Simulation summary

When the decomposition of Al(CH3)2Cl* to Al(CH3)2* + Cl* over Al/Ir-terminated IrAl(110) in the presence of coadsorbed CH3 (7.8 nm⁻²) (slab cell with a surface area of 1.02 nm²) is calculated with rev-vdW-DF2 (remark: the surface itself rearranges; the layer rearranges into a higher form than its reference, and a lower one may exist), the Al-Cl distance in the transition state (breaking bond) is 2.74 Å, the magnitude of the transition state's imaginary frequency (rigid slab) is 76 cm-1, the net Bader charge on the adsorbate in the transition state is -0.06 e and the zero-point correction to the forward barrier is 0.02 eV.

We ran rev-vdW-DF2 on the reaction Al(acac)Cl2* → Al(acac)Cl* + Cl* on Al/Cu-terminated η2-CuAl(001) (axes b < c < a) (acac: acetylacetonate) (remark: the saddle has no imaginary mode on a rigid slab) and found that its Al-Cl distance in the transition state (breaking bond) is 3.30 Å, its net Bader charge on the adsorbate in the transition state is -2.01 e and its zero-point correction to the forward barrier is -0.01 eV.

When AlCl3* → AlCl2* + Cl* on Br-precovered Al/Sc-terminated Al3Sc(111) (7.7 Br/nm²) (slab cell with a surface area of 1.16 nm²) is calculated with rev-vdW-DF2 (remark: the saddle has no imaginary mode on a rigid slab), the Al-Cl distance in the transition state (breaking bond) is 2.79 Å, the net Bader charge on the adsorbate in the transition state is -0.62 e and the zero-point correction to the forward barrier is -0.01 eV.

When AlCl3I* → AlCl2I* + Cl* on Al/Cu-terminated θ-CuAl2(101) is calculated with rev-vdW-DF2, the Al-Cl distance in the transition state (breaking bond) is 2.83 Å, the magnitude of the transition state's imaginary frequency (rigid slab) is 57 cm-1, the net Bader charge on the adsorbate in the transition state is -1.14 e and the zero-point correction to the forward barrier is 0.00 eV.